Calculated properties

crystal & system & functional & remark & result \\
\hline
gallium nitride (GaN) & pair made of a Ga vacancy and Sc at the Ga position, overall spin moment 1 μB when the defect charge is -2, 0 μB when it is -3 & HISS & such values missed their lab check & relaxation energy (charge -2, from the geometry of charge -3) 0.70 eV; Huang Rhys factor (charge -2, from the geometry of charge -3) 16; effective phonon energy (charge -2, along the -2/-3 configuration coordinate) 39 meV; relaxation energy (charge -3, from the geometry of charge -2) 0.74 eV; Huang Rhys factor (charge -3, from the geometry of charge -2) 16; effective phonon energy (charge -3, along the -2/-3 configuration coordinate) 43 meV \\
intermediate IM2 in the Ge-Si bond-breaking reaction of OH⁻(aq) with the SiGe model cluster GeHF₂-SiH₃ & 3 further explicit waters, etchant at 1 mol/L, associative path; at this point: with the bond broken and a new group on the center & B3LYP-D4/C-PCM & - & Ge-Si distance (bond to the leaving group) 4.311 Å; Ge-O distance (new bond) 1.750 Å; angle between the new bond and the bond to the leaving group 41 degrees \\
H-covered Si(001)-2×1, with its top layer of Ge & reaction H* + H* → H2(g) (recombinative desorption; both atoms leave one Ge atom) with both atoms from the first of two neighbouring top atoms that aren't dimerised (GeH-H and GeH-H), periodic surface cell, 2.36 nm² & rev-vdW-DF2//r2SCAN+rVV10 & not checked against measurements; includes a rearrangement after desorption & desorption energy of the gaseous product -0.25 eV \\
the aqueous oxidation of the Si-Si bond of Si(BH3⁻)(SiH3)(OH)-SiH3 (a cluster model of silicon with boron) by peracetic acid & 3 further explicit waters, etchant at 1 mol/L, one-step oxidation & ωB97M-V/SMD//B3LYP-D4 & this method missed its lab check & Gibbs energy barrier at 25 °C (largest rise from the reactants or any minimum reached first) 109.5 kJ/mol; log10 of the Eyring rate per bond in s⁻¹ (25 °C, 1 mol/L of etchant) -6.4; log10 of the second-order Eyring rate constant per bond in L mol⁻¹ s⁻¹ (25 °C, dilute limit) -6.4 \\